First-principles data

DD-RSH-CAM run on MgZnSe2 (space group P-4m2), rhodium atom occupying a zinc lattice site, ordered alloy finished: shortest Rh–Se bond length, q = +2 = 2.36 angstrom, Rh displacement from the ideal lattice site, charge state +2 = 0.16 angstrom, shortest Rh–Se bond length, q = +1 = 2.42 angstrom, Rh displacement from the ideal lattice site, charge state +1 = 0.02 angstrom, shortest Rh–Se bond length, q = 0 = 2.52 angstrom, Rh displacement from the ideal lattice site, charge state 0 = 0.00 angstrom